First-principles data

LAK on r²SCAN geometries run on amorphous ternary oxide containing indium and zinc in a mole ratio of 1 to 5, O atom (bonded to 2 In and 2 Zn; 3.12 Å from the defect) at an O vacancy (charge +2; the missing O was bonded to 2 In and 2 Zn; nearest metals In at 2.2 Å, Zn at 2.2 Å, In at 2.4 Å, Zn at 2.5 Å and Zn at 3.2 Å) (remark: such values missed their lab check; a learned potential made the glass; the structure isn't a minimum in HSE06) finished: electric quadrupole coupling constant C_Q of the O-17 nucleus = 2.16 MHz